[r2SCAN+rVV10] free-standing (111) slab of polar orthorhombic (Pca21) Hf₀.₅Zr₀.₅O₂ with 6 cation layers, polar axis c, Hf and Zr in alternate planes, with 1 × (OH⁻ added on the positive face and H⁺ added on the negative face), doped with 1 Si for Hf per 45 Å² cell, dopants in the middle layers (remark: not checked against measurements): mean change on doping in the bond vectors of cation layer 1, counted from the polarization's positive face = 0.01 Å, mean change on doping in the bond vectors of cation layer 2, counted from the polarization's positive face = 0.03 Å, mean change on doping in the bond vectors of cation layer 3, counted from the polarization's positive face = 0.11 Å, mean change on doping in the bond vectors of cation layer 4, counted from the polarization's positive face = 0.33 Å, mean change on doping in the bond vectors of cation layer 5, counted from the polarization's positive face = 0.16 Å, mean change on doping in the bond vectors of cation layer 6, counted from the polarization's positive face = 0.04 Å
[DFT-r2SCAN] WN (Pm-3m), interstitial Br, most stable site, Br takes a site of N and pushes that atom out, Br next to 3 W and 7 N, host N/W displaced off the lattice sites (remark: rough, from a coarse k-mesh): defect relaxation volume = 18.0 Å³
[rev-vdW-DF2] the reaction Rh(C2H4)2(acac)* → Rh(C2H4)2* + acac* on Rh(111) precovered with 23.5 B per nm², 1.57 nm² cell, acac: acetylacetonate (remark: the layer has a lower arrangement that the search missed; the surface itself rearranges; the search may have missed a lower arrangement of the layer; DFT didn't follow the whole path): r(Rh···O) of the scissile bond in the transition structure = 2.46 Å, imaginary frequency of the transition state (magnitude, rigid slab) = 54 cm-1, net Bader charge of the adsorbate at the transition state = -0.28 e
[DFT (LDA)] Pr-doped, O-deficient tetragonal Hf₀.₅Zr₀.₅O₂ (P42/nmc) with Pr on 18.8% of cation sites and compensating vacancies on 4.69% of O sites, stress-free, one quasi-random Hf13Zr13Pr6O61 cell (remark: not checked against measurements; the tetragonal cell is distorted, and is tetragonal only on average; the cell is held, and may deform if free; nearer to cubic than to tetragonal): average high-frequency dielectric constant ε_∞ = 5.21
[r2SCAN on r2SCAN+rVV10 geometries] hydroxylated monoclinic (1̄11) HfO₂ with surface densities of 2.3 × 10¹⁴ cm⁻² terminal OH, 2.3 × 10¹⁴ cm⁻² bridging OH and 2.3 × 10¹⁴ cm⁻² H₂O, adsorbed product of the step O-H* + GaMe3 → O-GaMe2* + CH4, coverage 0.76 per nm² (remark: the product may have lower forms): change in vacuum level on adsorption (after minus before) = 0.07 eV
[r2SCAN on r2SCAN+rVV10 geometries] Ir(111)-(2×2) with 0.25 ML of O in fcc sites, intact adsorbed TiI4, coverage 0.98 per nm² (remark: at best metastable, as a reacted form is lower; a bond of the surface opens): work function Φ of the adsorbate/substrate system = 5.56 eV
[DFT-r2SCAN] 4H-SiC, C on the Si site paired with a Si vacancy defect (C_Si–Vac_Si), 4H polytype, charge -2, Cs symmetry (remark: the ground state's spin is unsure; further local modes may be missing): smallest bond length r(C–C) in the defect center = 1.571 Å, net integrated spin magnetization = 2 μB
[DFT-r2SCAN] amorphous In-Ga-Zn-O (In:Ga:Zn = 1:3:6), O atom (bonded to 1 In, 1 Ga and 1 Zn; 3.52 Å from the defect) at interstitial H (charge +1; as a hydroxyl; nearest metals Zn at 2.5 Å, Zn at 2.5 Å, Zn at 2.6 Å, Ga at 3.1 Å and In at 3.6 Å) (remark: not checked against measurements; a learned potential made the glass; includes a lasting rearrangement of the glass; without the cell's charged background, about 0.2 eV higher per unit of positive charge; with the core hole its sign may differ): O 1s binding energy shift in the initial-state approximation, relative to the O mean in the pristine film = 0.20 eV, O 1s binding energy shift in the initial-state approximation, relative to the same atom without the defect = 0.16 eV
[DFT-r2SCAN] α-quartz SiO2 (P3221), C on O's site next to Ge on Si's site, in its lowest form at each charge (remark: not checked against measurements): relaxation volume for q = -1, E_F at the VBM = 12.9 Å³, relaxation volume for q = -1, E_F at the CBM = -2.0 Å³
[DFT-r2SCAN] GaAs (F-43m) with P on 1.56% of the As sites (3.4×10²⁰ cm⁻³), periodic array of neutral dopants, at the undoped r2SCAN lattice, site symmetry -43m (remark: not checked against measurements): average P nearest-neighbor distance = 2.391 Å, P off-center displacement = 0.00 Å, ⟨d_NN⟩ of the replaced atom in the pure host = 2.454 Å
[RPBE//rev-vdW-DF2] splitting of adsorbed BH₂N(C(CH₃)(NCH₃))(CH₃) into surface-bound BH₂ and N,N'-dimethylacetamidinate fragments on the (0001) face of cobalt, Me-amd: N,N'-dimethylacetamidinate: apparent activation energy relative to the gas-phase reactant = 0.31 eV
[r2SCAN on r2SCAN+rVV10 geometries] amorphous InGaZnO4 with 6.9 OH per nm², C atom (in C2H5Ga; bonded to 3 H and C) of the adsorbed product of the step O-H* + O-GaEt2* → (O)2GaEt* + C2H6 (earlier: GaEt3 binds at O-H and loses Et as C2H6), coverage 0.86 per nm² (remark: one small patch, and a learned potential made the glass; the surface is metastable, as it has a lower form; the product may have lower forms): C Bader charge (ground state) = 0.01 e, QTAIM charge of C in the presence of the core hole, including the hole's charge = -1.08 e, Bader electrons gained by the adsorbate upon core-hole creation (overestimates the charge transfer) = 0.15
[DFT-HSE06] monoclinic ZrO2 (P21/c), Y on Zr's site, charge +1, spin 1, about C1 symmetry, nucleus: O with 3 Zr at 2.07 to 2.14 Å, 5.01 Å from the atom with the most spin (remark: a lower, rearranged state exists): smallest-magnitude principal value of the ¹⁷O hyperfine tensor = -0.01 MHz, intermediate-magnitude principal value of the ¹⁷O hyperfine tensor = 0.14 MHz, ¹⁷O HFC principal value A_ii (greatest in magnitude) = -6.68 MHz, core-polarization contribution to the ¹⁷O isotropic hyperfine coupling constant = 1.87 MHz
[DFT-PBEsol] Cr-doped wurtzite GaN with Cr on 4.17% of cation sites, stress-free, one quasi-random Ga46Cr2N48 cell, lowest unconstrained path found for polarization reversal in 48 formula units (remark: not checked against measurements): polarization reversal barrier = 106.1 meV per formula unit
[PBEsol on HSE06 geometries] HfZrO₄ (Pc), Al atom occupying a Hf lattice site paired with an Y atom occupying a Zr lattice site (Al_Hf–Y_Zr), polar orthorhombic phase, Hf and Zr in alternate (001) planes, charge -1, spin 1/2, about C1 symmetry, nucleus: Zr with 7 O at 2.00 to 2.31 Å, 3.2 Å from the atom with the most spin (remark: this charge is never the stable one; the isotropic part lacks core polarization): ⁹¹Zr anisotropic hyperfine coupling constant b (A∥ = a + 2b) = -0.21 MHz
[rev-vdW-DF2] cleavage of AlBrI* into AlBr* + I* on a D0₂₃ ZrAl₃(110) slab terminated by Al: r(Al···I) of the scissile bond in the transition structure = 3.06 Å, imaginary frequency of the transition state (magnitude, rigid slab) = 30 cm-1, net Bader charge of the adsorbate at the transition state = -0.78 e, ΔZPE‡ (forward) = -0.01 eV
[B3LYP-D4/C-PCM with no outer waters] aqueous [Mn(HNO3)(OH)(H2O)4]²⁺, octahedral, quintet, ligand bound by 1 O, protonated at O; ligand, in any protonation state: nitrate: highest normal-mode frequency (harmonic) = 3809 cm-1
[DFT-r2SCAN] ruthenium substituting for cobalt at the coincidence interface between Si-terminated CoSi₂(111) and Si-terminated 3C-SiC(111), one solute atom per 1.10 nm², matched at 9:13 surface cells, rotated by 13.9°, SiC strained by 1.5% and 1.5% (remark: not checked against measurements; an idealized interface, with no sites tried inside the SiC): impurity segregation energy at the most favourable site with respect to a substitutional lattice site in bulk CoSi₂ (negative = exothermic) = -0.78 eV
[rev-vdW-DF2] bare rutile SnO2(110), ordered monolayer of the carboxylic acid C13H26O2 (R-COOH → RCOO* + H*, R = dodecyl, H* on a surface anion), 4.66 molecules per nm², 2 per cell (remark: this kind of calculation missed its lab check; sensitive to the slab's thickness; not every molecule is bonded to the surface; protons moved, so the layer isn't quite the equation's product): d_SAM (top uncoated-surface atom to top adsorbate atom, excl. H) = 14.1 Å
[DFT-PBEsol] theta-Al₂O₃, S hopping between interstitial positions, path: the lowest for long-range travel along one line, charge 0 (remark: not checked against measurements): lowest principal value of the elastic dipole difference, saddle point minus orientation-averaged ground state (positive = expansive) = -1.9 eV, intermediate principal value of the saddle-point elastic dipole tensor relative to the orientation-averaged ground state (positive = expansive) = -1.1 eV, largest principal value of the saddle-point elastic dipole tensor relative to the orientationally averaged ground-state dipole tensor (positive for lattice expansion) = 12.1 eV
[LC-ωPBE-D3(BJ)/SMD//B3LYP-D4] NH₃-promoted hydrolytic cleavage of the Si–N bond of Si(OSiH₃)₂(NH₂)-NHSiH₃ (a cluster representing silicon oxynitride) in water, 3 further explicit waters, etchant at 1 mol/L, associative path (remark: this method missed its lab check; probably overstates the barrier, as another protonated group would leave first; ωB97M-V's Si-N barriers are far below those from measured etch rates): effective activation Gibbs energy at 25 °C (maximum rise above the lowest preceding minimum, reactants included) = 44.0 kJ mol⁻¹, log10 of the reaction rate per bond in 1/s from the Eyring equation at 25 °C with 1 M etchant = 5.1
[optB88-vdW//rev-vdW-DF2] surface reaction SiHF_ads → SiH_ads + F_ads on Ti₅Si₃(0001), Si/Ti termination (remark: not checked against measurements; the program warned about an electronic state): surface reaction energy ΔE, each adsorbate in its own cell = -0.93 eV
[r2SCAN+rVV10 on r2SCAN geometries] an extra Au atom in organosilicate glass (SiCOH) with CH2 as a quarter of its bridges, charge +3, Fermi level at mid-gap, mean over cells' lowest sites (remark: not checked against measurements; the glass is a bond-switching model): solution energy relative to bulk Au = 9.75 eV, solution energy relative to an isolated Au atom = 5.93 eV
[DFT-r2SCAN] N diffusion along the (101̄3)[12̄10] symmetric tilt grain boundary in hcp Ru (remark: this method missed its lab check): activation energy for migration of interstitial N along [12̄10] = 1.35 eV, activation energy for migration of interstitial N along [303̄2̄] = 2.21 eV
[r2SCAN+rVV10//rev-vdW-DF2] decomposition of adsorbed Hf(NH)Br₃ to adsorbed HfBr₃ and adsorbed NH on Hf/N-terminated HfN(100) (remark: the same calculation in rev-vdW-DF2 missed its lab check; only an estimate, as no saddle converged): forward barrier E_a,fwd, referenced to the adsorbed reactant = 2.51 eV
[DFT-r2SCAN] cubic Cu₂O (Pn3̄m), Zn atom occupying a Cu lattice site paired with a H interstitial (Zn_Cu–Hᵢ), charge 0, C1 but nearly Cs symmetry, atom: the defect's H, with 1 Zn and 3 Cu as neighbours (remark: the structure may be metastable in r2SCAN): Einstein wavenumber ν̃_E in the stiffest direction with the remaining atoms held fixed = 1564 cm-1, single-atom vibrational frequency along the axis of intermediate stiffness with all other atoms frozen = 723 cm-1, lowest vibrational wavenumber from the single-atom partial Hessian (all other atoms frozen) = 444 cm-1
[r2SCAN molecular dynamics] Si(100)-(2×1) with Br-saturated dimers (1 Br on each dimer Si), recoil ejection of Si from the surface, kick along the outward normal to the Si atom, which has 4 Si-Si bonds to the surface and lies 3.31 Å below the highest atom, 1.18 nm² cell at 0 K, one trajectory after a recoil of 17.93 eV: potential energy change at 116.45 fs = 12.94 eV
[DD-r2SCAN + one-dimensional multiphonon theory with HSE06 coupling] rutile TiO₂ (P4₂/mnm), Co atom occupying a Ti lattice site (Co_Ti), net spin 4 μB at charge -1 and 3 μB at charge -2 (remark: the spin is unsure; depends on the cell's size; the host also self-traps holes; other routes probably dominate; depends on where the coupling is taken; such values missed their lab check badly, and real capture can be far faster): hole trapping cross-section at 300 K, direct multiphonon mechanism, trap charge -2 before capture = 1.3e-19 cm²
[DFT-HSE06] monoclinic Ga₂O₃, Fe atom occupying a Ga lattice site paired with a Mg atom occupying a Ga lattice site (Fe_Ga–Mg_Ga), charge +1, spin 3/2, on the Ga site with 6 O at a mean 2.00 Å and the Ga site with 6 O at a mean 2.00 Å, about C1 symmetry, nucleus: Mg with 6 O at 1.97 to 2.20 Å, part of the defect, 3.08 Å from the atom with the most spin (remark: the ground state is unsure): integrated spin magnetization in the atom's Voronoi volume = 0.004 electrons, s-orbital spin population in the atom's PAW sphere = 0.001 electrons, spin-up minus spin-down p occupation in the atom's PAW sphere = 0.001 electrons
[optB88-vdW//rev-vdW-DF2] MoCl adsorbed on the Si-terminated Mo₃Si(110) surface precovered with 5.9 Si atoms/nm², 1.35 nm² cell (remark: the same calculation in rev-vdW-DF2 missed its lab check on clean surfaces): E_f [reference phases: Mo(s), HCl(g), H₂(g)] = -0.62 eV, shift in adsorption energy vs. the clean surface (positive if weaker) = 0.23 eV
[LAK on r2SCAN geometries] amorphous In-Ga-Zn-O (In:Ga:Zn = 2:1:2), Zn atom (bonded to 4 O; 3.93 Å from the defect) at an O vacancy holding one H (charge -1; as H on metal; the missing O was bonded to 2 In and 2 Zn; nearest metals In at 2.0 Å, Zn at 2.0 Å, In at 2.1 Å, Zn at 2.3 Å and Ga at 3.4 Å) (remark: such values missed their lab check; a learned potential made the glass; it may ionize in a larger cell; metals trap two of the electrons, and in HSE06 such forms are almost never as stable as charge +1): C_Q (e²qQ/h) of ⁶⁷Zn = -16.2 MHz
[transition-state theory on r2SCAN+rVV10] amorphous LaAlO3, one H2 molecule, at one cell's bottleneck, in a ring of 2 Al, 2 La and 4 O atoms, centred 1.79 Å from the nearest atom of the undisturbed glass, closest contact H to O 1.81 Å (remark: not checked against measurements; a learned potential made the glass; for the intact gas, which may also react with the glass; uncertain by an order of magnitude or more; a real film may be far more permeable): log_10 of the 25 °C dilute-gas permeability through that cell, expressed in mol s⁻¹ m⁻¹ Pa⁻¹ = -35.7, log_10 of the 200 °C dilute-gas permeability through that cell, expressed in mol s⁻¹ m⁻¹ Pa⁻¹ = -27.6, log_10 of the 400 °C dilute-gas permeability through that cell, expressed in mol s⁻¹ m⁻¹ Pa⁻¹ = -23.5